DFT results

With r2SCAN, we obtain for the zinc manganese selenide ZnMn2Se4 (space group Fd-3m) a bulk modulus B0 of 68 GPa. With r2SCAN+rVV10, we obtain for Tl2AgBrCl3 (space group Amm2) a main component Vzz of the EFG tensor at Tl of 2.04 ×10²¹ V/m², an EFG asymmetry (Tl) of 0.89, a main component Vzz of the EFG tensor at Ag of 6.28 ×10²¹ V/m², an EFG asymmetry (Ag) of 0.14, a main component Vzz of the EFG tensor at Br of 31.9 ×10²¹ V/m² and an EFG asymmetry (Br) of 0.01. With r2SCAN, we obtain for BaNi2Cu intermetallic (space group R-3m) a stiffness coefficient c11 of 177 GPa, a stiffness coefficient c12 of 61.3 GPa, a stiffness coefficient c13 of 23.0 GPa, a stiffness coefficient c33 of 117 GPa, a stiffness coefficient c44 of 8.6 GPa and a stiffness coefficient c14 of 2.7 GPa. Calculations on TiPt12Zn3 intermetallic (space group P4/mmm) with r2SCAN yield an average Ti Bader charge of 1.70 e, an average Pt Bader charge of -0.34 e and an average Zn Bader charge of 0.79 e. Calculations on TlRu(SO4)2 (space group R-3) with r2SCAN yield a net spin moment of 0.00 μB/atom. With r2SCAN, we obtain for Hf3RhCu2Al3 intermetallic (space group P-62m) a main component Vzz of the EFG tensor at Cu of -3.31 ×10²¹ V/m², an EFG asymmetry (Cu) of 0.00, an abs(CQ) for Cu of 17.6 MHz, a max. NQR freq. (Cu) of 8.81 MHz, a main component Vzz of the EFG tensor at Al of -1.12 ×10²¹ V/m² and an EFG asymmetry (Al) of 0.30. With r2SCAN, we obtain for Y2Rh3Ga5 intermetallic (space group Ibam) an unscreened Drude plasma frequency ħω_p of 2.52 eV, a smallest principal Drude plasma energy ħω_p of 2.30 eV, a lowest plasmon excitation energy of 14.74 eV, a Q_LSP (−ε′/ε″) at 633 nm of 0.01, a fraction of incident sunlight absorbed by an opaque specimen of 47 % and a fraction of daylight transmitted by a 10-nm-thick film of 30 %. With r2SCAN, we obtain for Zr8O3N2 (space group C2/m) a Zr–N nearest-neighbor distance of 2.21 Å and a Zr–O nearest-neighbor distance of 2.28 Å. Calculations on C10H9BrN4OS (space group P-1) with r2SCAN+rVV10 yield a computed min. direct gap of 2.51 eV. With HSE06, we obtain for K2LiGeBr5 (space group Cmc2_1) a computed band gap of 3.21 eV. Calculations on Ca3Mg7Ag4 intermetallic (space group C2/m) with r2SCAN yield a ρλ along the worst axis of 21.8 ×10⁻¹⁶ Ω m². With r2SCAN+rVV10, we obtain for the lithium zinc tin telluride Li2ZnSnTe4 (space group Pc) a Zn 3d orbital occupancy per atom of 10, a centre of gravity of the occupied Zn 3d states with respect to the top of the valence band of -6.60 eV, a Sn 5s orbital occupancy per atom of 1.4, a centre of gravity of the occupied Sn 5s states with respect to the top of the valence band of -7.78 eV, a Sn 5p orbital occupancy per atom of 2.2 and a Te 5s orbital occupancy per atom of 1.8.